First-principles data

When an O atom (bonded to 2 In and 2 Ga; 3.80 Å from the defect) at interstitial H (charge +1; as a hydroxyl; nearest metals Zn at 2.4 Å, Zn at 2.5 Å, Zn at 2.6 Å, Ga at 2.6 Å and In at 2.6 Å) in amorphous phase of InGaZnO4 (270 K/ps quench) is calculated with DFT-r2SCAN (remark: such values missed their lab check; a learned potential made the glass), the ¹⁷O NMR quadrupolar coupling parameter C_Q is 3.24 MHz and the EFG asymmetry parameter η is 0.27.